Calculated properties

Compound & Symmetry & Functional & Result \\
\hline
Sc$_3$RhGaAl$_2$Sn$_2$ & Amm2, #38 & DFT-r2SCAN & V$_{zz}$(Rh) -2.32 ×10²¹ V/m²; asymmetry parameter of the electric field gradient at Rh 0.14; V$_{zz}$(Ga) -8.01 ×10²¹ V/m²; asymmetry parameter of the electric field gradient at Ga 0.13; size of the Ga NMR quadrupolar coupling C$_Q$ 33.1 MHz; highest zero-field quadrupole resonance frequency of the Ga nuclei 16.6 MHz \\
Ba3AlSn3 & C2/m & DFT-r2SCAN & DOS at E$_F$ 0.28 per eV per atom \\
RbNaMoS$_4$ & P2$_1$/m, #11 & DFT-HSE06 & calculated energy band gap 2.1 eV \\
Ti$_5$Rh$_4$In & P4/mmm, #123 & DFT-r2SCAN & number of electrons in occupied 3d states per Ti atom 2.8; band center ε_3d − E$_F$ of occupied Ti states -2.34 eV; number of electrons in occupied 4d states per Rh atom 8.3; band center ε_4d − E$_F$ of occupied Rh states -3.45 eV; number of electrons in occupied 5s states per In atom 1.1; band center ε_5s − E$_F$ of occupied In states -6.32 eV \\
B$_2$P$_2$N$_2$Br$_4$Cl$_6$ & Cmce, #64 & r²SCAN+rVV10 shifted to the HSE06 gap & a-axis refractive index at 589 nm 1.84; index of refraction along b at a wavelength of 589 nm 1.84; index of refraction along c at a wavelength of 589 nm 1.76 \\
Sr$_2$Ga$_3$Ge & Pmm2, #25 & DFT-r2SCAN & stiffness matrix element C$_{44}$ 32.8 GPa; stiffness matrix element C$_{55}$ 55.3 GPa; stiffness matrix element C$_{66}$ 32.9 GPa \\
KEuHgBi & F-43m, #216 & r²SCAN+rVV10 & absolute local spin moment on Eu including SOC 6.91 μ_B; total spin moment (SOC included) 6.99 μB per formula unit \\
PrCuCd & P-62m, #189 & DFT-r2SCAN & spectral width of the hyperbolic regime 0.00 eV; absorptive part ε$_2$ of the interband dielectric function averaged from 800 to 2500 nm 38 \\
C$_{30}$H$_{32}$N$_2$O$_8$ & P-1, #2 & r²SCAN+rVV10 & conduction-band effective mass at 10° from [101] 20 mₑ \\
Sr$_{11}$Ge$_4$N$_6$ & P4/nbm, #125 & r²SCAN shifted to the HSE06 gap & calculated absorption onset relative to the band gap 0.32 eV; energy at which direct absorption first reaches 10 per micrometre 0.98 eV; absorption coefficient at 589 nm from direct transitions 27 per μm; ideal PCE at 0.5 μm absorber thickness (direct transitions only) 9.4 % \\
Bi3InSe6 & Cmc21 & r²SCAN+rVV10 & K/G 3.07; P-wave velocity V$_P$ 3.11 km s⁻¹; transverse sound velocity 1.48 km s⁻¹; mean acoustic wave velocity 1.67 km s⁻¹; Debye characteristic temperature 162 K; glass limit of κ$_{lat}$ 0.36 W/(m K) \\
KHgOCl & Pmma, #51 & r²SCAN+rVV10 & d$_{NN}$(Hg–O) 2.01 angstrom; d$_{NN}$(K–O) 2.61 angstrom; d$_{NN}$(K–Cl) 3.09 angstrom \\
C$_{20}$H$_{24}$N$_2$ & P-1, #2 & DFT-r2SCAN & E$_g$ (r2SCAN, no SOC) 2.61 eV \\
Mn2CrTe6 & P-31m & r²SCAN+rVV10 & formation energy from the elements -0.4 eV per atom \\
Rb$_2$U$_3$ZrO$_{12}$ & R-3m, #166 & DFT-r2SCAN & formation energy from the elements -3.2 eV per atom \\
C$_4$H$_5$NO$_3$ & P2$_1$2$_1$2$_1$, #19 & r²SCAN+rVV10 shifted to the HSE06 gap & refractive index extrapolated to infinite wavelength 1.65; optical dielectric constant 2.72; RI at 589 nm 1.67; long-wavelength birefringence 0.122; refractive-index anisotropy at 589 nm 0.133; reciprocal dispersive power 42 \\